1. Zr2CuP (space group Amm2), neutral P vacancy, 28-atom cell, from the pure elements: PBEsol defect formation energy 4.90 eV
2. TiV3O8 (space group C222): CHGNet 0.3.0 (machine-learned potential) highest zone-centre vibration of the computed cell 695.7 cm⁻¹
3. BeZnS2 (space group Pmc21), (010) surface, 18.8 Å film: r2SCAN+D3(BJ) computed smallest direct gap 3.679 eV
4. Hf₃Co₄Si₄ (space group Immm), neutral cobalt-on-hafnium antisite defect (6-fold site), 33-atom supercell, elemental reference states: PBEsol defect formation energy 3.22 eV